tetragonal strontium zinc germanide SrZn4Ge3 (No. 123), (001) surface, terminated by half a plane of Sr over Ge
functional: r²SCAN
work function: 2.91 eV